{"formula": "Ti2VO6(100) slab", "sg": "Pnnm, #58", "case": "9.3 Å film", "xc": "DFT-HSE06", "remark": "doubtful: the run may have ended in a false, metastable or unconverged electronic or spin state", "VBM depth below vacuum [eV]": 6.3}
{"formula": "Ti4Nb3(110) slab", "sg": "I4/mmm, #139", "case": "6.9 Å film", "xc": "DFT-r2SCAN", "calculated band gap [eV]": 0.0}
{"formula": "Ni3Ge", "sg": "P63/mmc, #194", "case": "neutral nickel-site vacancy (V_Ni), 24-atom cell", "xc": "DFT-r2SCAN", "density of states N(E) averaged over approximately EF ± 0.4 eV [states/eV per atom]": 0.813}
{"formula": "Sc5TeSe5", "sg": "P-1, #2", "case": "neutral scandium antisite on the selenium site (Sc_Se) (site 1 of 3), 33-atom cell, from the pure elements", "xc": "DFT-PBEsol", "formation enthalpy [eV]": 2.7}
{"formula": "HfAsO4F", "sg": "C2/m", "case": "Cl substituting for O (site 1 of 3), 1 in 16", "xc": "DFT-HSE06", "lattice constant a [Å]": 8.822, "b [Å]": 6.621, "lattice constant c [Å]": 6.548, "mean dopant–nearest-neighbour distance [Å]": 2.336, "ΔV/V (per-atom volumes) [%]": 2.534}
{"formula": "Cr3Si-type Mo3Al", "case": "aluminum-site indium (In_Al), 1 in 8", "xc": "DFT-PBEsol", "density of states N(E) averaged over approximately EF ± 0.4 eV [states/eV per atom]": 0.447}
{"formula": "Bi3InSe6", "sg": "Cmc21, #36", "xc": "DFT-r2SCAN", "remark": "doubtful", "electron band mass [m₀]": 0.28}
{"formula": "NiB", "sg": "C2/c, #15", "case": "neutral hydrogen in an interstitial position (H_i), 32-atom cell, B-rich", "xc": "DFT-HSE06", "remark": "doubtful: it includes the strain energy of another functional's geometry", "formation enthalpy [eV]": 1.1}